bare Ru(0001) versus methylated amorphous SiO2 (SiOCH model) with 2.8 Si-CH3 per nm² and 1.4 OH per nm², initial uptake of (1-ethyl-1,4-cyclohexadiene)(ethylbenzene)ruthenium after the inhibitor (dimethylamino)trimethylsilane (100 Pa; a full layer wherever it stays), precursor partial pressure 10 Pa / transition-state theory on optB88-vdW//r2SCAN+rVV10 (no better than guessing on published processes) (remark: r2SCAN+rVV10 missed its lab check on sticking probabilities; first steps on ideal surfaces, not a film's selectivity; one patch of a glass that a learned potential made; the limits are for a further step that takes 1 s or no time; the slab may have a lower form; this approach missed its lab check on selectivity; uptake on Ru(0001) is rough; uptake on SiOCH may be too low) / lower limit of log10 of the uptake rate on Ru(0001) over that on SiOCH (350 °C): -5.0 / upper limit of log10 of the uptake rate on Ru(0001) over that on SiOCH (350 °C): -2.1